Calculated properties

LAK predicts that LiLuNiGe (#216) (fixed LiLuNiSi cell) has a net spin moment of 0.00 μB per atom.
DFT-LDA predicts that Co5Al (#189) has a net spin moment of 1.02 μB per atom.
optPBE-vdW predicts that FePt (iron platinum) (#38) has a net spin moment of 1.62 μB per atom. Experimentally, FePt (L1_0, P4/mmm) has a saturation moment per atom of 1.7 μB (approximate value, magnetometry).
MGGAC predicts that Ru2Co2Ag (#107) (remark: doubtful) has a net spin moment of 0.81 μB per atom.
r2SCAN meta-GGA predicts that Mn2Fe3Pt2Ni (#25) (pressure: 9 GPa) (remark: not the ground state) has a net spin moment of 2.26 μB per atom.
AM05 gives MnRu3Ga4 (P4/mmm) a net spin moment of 0.31 μB per atom.
r2SCAN+D3(BJ) predicts that O (oxygen) (#92) (pressure: 2 GPa) has a net spin moment of 1.00 μB per atom.
DFT-LDA predicts that ZrMn2 Laves phase (ferromagnetic order) has a net spin moment of 0.34 μB per atom.